1. ZnFeZr2 [P4/mmm]: AM05 density of electronic states g(E) within roughly 0.4 eV on either side of the Fermi level 0.761 states/eV per atom, spin polarization near EF 14.32 %, maximum atom-resolved spin moment 0.736 Bohr magnetons
2. Mo2NbZrSiGe [P21], superlattice period 2 + 2: GGA-PBEsol density of electronic states g(E) within roughly 0.4 eV on either side of the Fermi level 0.611 states/eV per atom
3. W2B [I4/mcm]: rMGGAC density of electronic states g(E) within roughly 0.4 eV on either side of the Fermi level 0.486 states/eV per atom
4. VZrTe4 [P-3m1], superlattice period 1 + 1: BEEF-vdW density of electronic states g(E) within roughly 0.4 eV on either side of the Fermi level 0.647 states/eV per atom, spin polarization near EF 53.42 %, maximum atom-resolved spin moment 1.528 Bohr magnetons
5. SnInCu6 [P4/nmm], superlattice period 2 + 2: DFT-LDA density of electronic states g(E) within roughly 0.4 eV on either side of the Fermi level 0.260 states/eV per atom
6. CdZnY6N2 [P4/mmm], superlattice period 1 + 1: r2SCAN-L density of electronic states g(E) within roughly 0.4 eV on either side of the Fermi level 0.929 states/eV per atom
7. Mn3Ti3O [P-31m], superlattice period 2 + 2: r2SCAN meta-GGA density of electronic states g(E) within roughly 0.4 eV on either side of the Fermi level 0.632 states/eV per atom, spin polarization near EF -13.13 %, maximum atom-resolved spin moment 3.364 Bohr magnetons
8. Pt2FeCr [Pmm2]: GGA-PBEsol (remark: not the ground state; doubtful) density of electronic states g(E) within roughly 0.4 eV on either side of the Fermi level 1.032 states/eV per atom, spin polarization near EF -0.58 %, maximum atom-resolved spin moment 2.602 Bohr magnetons
9. Ta2V [P4/mmm]: r2SCAN+D3(BJ)-ATM density of electronic states g(E) within roughly 0.4 eV on either side of the Fermi level 1.430 states/eV per atom
10. GaAuCu2S4 [I-42m]: TASK density of electronic states g(E) within roughly 0.4 eV on either side of the Fermi level 0.562 states/eV per atom
11. CoLaGe3 [I4mm]: GGA-PBEsol density of electronic states g(E) within roughly 0.4 eV on either side of the Fermi level 0.381 states/eV per atom
12. Y3HfO [Pm-3m]: r2SCAN meta-GGA density of electronic states g(E) within roughly 0.4 eV on either side of the Fermi level 1.059 states/eV per atom
13. TaZrSTe3 [P3m1]: r2SCAN meta-GGA density of electronic states g(E) within roughly 0.4 eV on either side of the Fermi level 0.422 states/eV per atom
14. Ga7MgCa2 [P-4m2]: DFT-LDA density of electronic states g(E) within roughly 0.4 eV on either side of the Fermi level 0.249 states/eV per atom
15. LaCaTeSe [P4mm], superlattice period 4 + 4: MVS density of electronic states g(E) within roughly 0.4 eV on either side of the Fermi level 0.396 states/eV per atom
16. L12 Ir3Ti: HSE06 hybrid DFT density of electronic states g(E) within roughly 0.4 eV on either side of the Fermi level 0.523 states/eV per atom
17. AgAu4Nb [P4/mmm]: WC density of electronic states g(E) within roughly 0.4 eV on either side of the Fermi level 0.480 states/eV per atom
18. Ti4CN [I-4m2], superlattice period 1 + 1: DFT-LDA density of electronic states g(E) within roughly 0.4 eV on either side of the Fermi level 0.642 states/eV per atom
19. RhAl2Cu2 [P4/n], 2 + 2 superlattice: BEEF-vdW density of electronic states g(E) within roughly 0.4 eV on either side of the Fermi level 0.389 states/eV per atom
20. ZrHfCSe [P-6m2]: r2SCAN+rVV10 density of electronic states g(E) within roughly 0.4 eV on either side of the Fermi level 0.212 states/eV per atom
21. Ga2AlIr2Y2 [Cm]: GGA-PBEsol density of electronic states g(E) within roughly 0.4 eV on either side of the Fermi level 0.512 states/eV per atom, highest Gamma-point phonon wavenumber of the calculated cell 325.1 cm⁻¹
22. L12 MnNi3 [Pm-3m]: r2SCAN meta-GGA density of electronic states g(E) within roughly 0.4 eV on either side of the Fermi level 0.644 states/eV per atom, spin polarization near EF -19.24 %, maximum atom-resolved spin moment 3.559 Bohr magnetons [measured: ordered moment 3.2 μB (for Mn, ordered alloy)]
23. Ni2Co2Nb3Ta [Cm], superlattice period 2 + 2: r2SCAN meta-GGA density of electronic states g(E) within roughly 0.4 eV on either side of the Fermi level 0.834 states/eV per atom
24. GaInCd2Ag2 [Pm]: r2SCAN+SOC density of electronic states g(E) within roughly 0.4 eV on either side of the Fermi level 0.299 states/eV per atom
25. Cu2AgI2Br2 [P-42m], superlattice period 2 + 2: WC density of electronic states g(E) within roughly 0.4 eV on either side of the Fermi level 0.829 states/eV per atom
26. PtAlMo6 [Pm-3], superlattice period 1 + 1: WC density of electronic states g(E) within roughly 0.4 eV on either side of the Fermi level 0.739 states/eV per atom
27. Ag2Ca2SrBa [Amm2], superlattice period 1 + 1: DFT-LDA density of electronic states g(E) within roughly 0.4 eV on either side of the Fermi level 0.876 states/eV per atom
28. AlCuV [P4/nmm]: GGA-PBEsol density of electronic states g(E) within roughly 0.4 eV on either side of the Fermi level 0.586 states/eV per atom
29. 3R-tantalum(IV) sulfide [R3m]: r2SCAN+D3(BJ) density of electronic states g(E) within roughly 0.4 eV on either side of the Fermi level 0.611 states/eV per atom
30. rock-salt vanadium monocarbide: GGA-PBEsol density of electronic states g(E) within roughly 0.4 eV on either side of the Fermi level 0.545 states/eV per atom
31. BiLuYO2 [Cmme], superlattice period 2 + 2: GGA-PBEsol density of electronic states g(E) within roughly 0.4 eV on either side of the Fermi level 0.093 states/eV per atom
32. niobium subcarbide [P-3m1]: HSE06 hybrid DFT density of electronic states g(E) within roughly 0.4 eV on either side of the Fermi level 0.261 states/eV per atom